DFT results

We ran r²SCAN+rVV10 on rhombohedral sodium hexafluoroantimonate (NaSbF6) (space group R-3, #148) (remark: without LO-TO splitting) and found that its highest Γ-point phonon frequency is 652 1/cm.
We ran r²SCAN+rVV10 on trigonal In2AsSeI (space group P3m1, #156) and found that its net magnetic moment μ is 0.00 μB per atom.
When PtSbS (space group Pmn21) is calculated with r2SCAN, the ΔE_f is -0.43 eV/atom.
In the lab, InLa3N (Pm-3m) shows a density of 6.821 g/cm³ (cubic, calculated from X-ray lattice parameter). We ran r²SCAN+rVV10 on inverse perovskite InLa3N and found that its theoretical density is 6.76 g cm⁻³, its energy relative to competing phases is -75 meV/atom, its cohesive energy is 5.09 eV/atom and its N(E_F) is 0.44 per eV per atom.
We ran r²SCAN+rVV10 on orthorhombic NbTlS3 (space group Pnma, #62) and found that its V/N is 22.9 Å³ per atom.
We ran r2SCAN on hexagonal Ta3Bi2S6 (space group P-62m, #189) and found that its degree of current spin polarization (negative when minority-spin dominated) is 0.0 %, its lowest Drude plasma frequency in any crystal direction is 2.54 eV, its free-carrier plasma frequency along the direction where it is highest is 2.57 eV, its resistivity × mean free path (ρλ) is 33.9 10⁻¹⁶ Ω m², its best-axis ρλ product is 29.9 10⁻¹⁶ Ω m² and its worst-axis ρλ product is 46.4 10⁻¹⁶ Ω m².
We ran r2SCAN on Sr7Ge2Te2S7 (space group Pmn21) and found that its V/N is 27.7 Å³ per atom.
We ran HSE06 on tetragonal Pb2BaF6 (space group I4/mmm, #139) and found that its calculated minimum vertical gap between the valence and conduction bands is 6.09 eV, its theoretical density is 6.70 g cm⁻³ and its energy relative to competing phases is 5 meV/atom.
We ran r2SCAN on cubic RuTi6As (space group Pm-3, #200) and found that its ΔE_f is -0.43 eV/atom.
We ran optB86b-vdW on rhombohedral BeNF7 (space group R3m, #160) and found that its net magnetic moment μ is 0.00 μB per atom.
We ran r2SCAN on tetragonal PbPd9Mg2 (space group I4mm, #107) and found that its V/N is 15.8 Å³ per atom.
We ran HSE06 on monoclinic TlKCN2 (space group Cm, #8) and found that its calculated electronic band gap is 2.93 eV.